First-principles data

Formula  Space group  Theory  Result
FeAlW2O8  P-1, #2  r2SCAN+U  elastic constant C44 108 GPa; elastic constant C55 135 GPa; elastic constant C66 98.1 GPa; elastic constant C14 0.3 GPa; elastic constant C15 4.2 GPa; elastic constant C16 -20.0 GPa
ScMg8Au6  R-3, #148  r2SCAN  density of states at the Fermi energy including spin-orbit interaction 0.40 per eV per atom
Nb2W  I4/mmm, #139  r2SCAN  unscreened Drude plasma energy 7.52 eV; smallest eigenvalue of the unscreened plasma frequency tensor 6.55 eV; energy of the lowest plasmon mode 12.00 eV; LSPR quality factor −ε′/ε″ (λ = 633 nm) 0.08; solar absorptivity of the opaque material 33 %; light transmittance τv of a 10 nm layer 19 %
KCrUO6  P21/c, #14  r2SCAN+U  net magnetic moment μ 0.00 μ_B/atom
La4Sn2P  C2/m, #12  r2SCAN  worst-axis ρ0λ 54.4 ×10⁻¹⁶ Ω m²; current spin polarization 17 %
YMg2Pd3  P4/mmm  r2SCAN  lightness (L*) 80; CIE a* 2; CIE b* 7; chroma C* 7
WMo3Se4S4  P-6m2, #187  r2SCAN+rVV10  effective mass of electrons 0.64 mₑ
Ag8OF6  R-3  r2SCAN  4d-projected local density of states at the Fermi level per eV per silver atom 0.078; 2p-projected local density of states at the Fermi level per eV per oxygen atom 0.26; 2p-projected local density of states at the Fermi level per eV per fluorine atom 0.024